We ran r2SCAN with HSE06 band edges on Ho on Ag's site in BaAg2MgV2O8 (P-3) (remark: further charges may be stable) and found that its unpaired electrons outside 4f shells (charge +2) is 0.00, its unpaired electrons outside 4f shells (charge +1) is 1 and its unpaired electrons outside 4f shells (charge 0) is 2. When Li_Zn in Cd2ZnS3 (Imm2, #44) is calculated with DD-RSH-CAM, the transition level above valence band (+1/-1) is 0.72 eV and the transition level below conduction band (+1/-1) is 2.24 eV. We ran HSE06 on 9R-BaRuO3(10-14) (terminated by half a plane of O over Ru, from the bulk band edges) and found that its electron affinity is 3.59 eV. When V_Mg in MgSeO4 (Cmcm, #63) is calculated with r2SCAN with HSE06 band edges, the emission width at 300 K (electron capture at charge -1) is 0.79 eV. When SrMg2I6 (C2/m, #12) is calculated with r2SCAN+rVV10, the exfoliation energy is 10.3 meV/Å², the exfoliation energy is 57 meV/atom, the exfoliation energy from a better stacking is 10.9 meV/Å² and the layer ionisation energy is 6.82 eV. We ran r2SCAN+rVV10 on the (310) surface of Sr5TeSe4 (I4/m) (ending in Sr over Sr3TeSe4) and found that its surface energy is 0.49 J/m². When PbSnTe2(10-14) (R3m, #160) (terminated by Te over Sn, from the bulk band edges) is calculated with r2SCAN+rVV10, the electron affinity is 4.62 eV. We ran r²SCAN on Si as a dilute alloying solute in cubic Ti2C (remark: it replaces C) and found that its heat of solution at saturation is 3.22 eV, its change of volume is 10.6 Å³ per solute atom and its strongest binding with a neighbouring vacancy is 0.31 eV.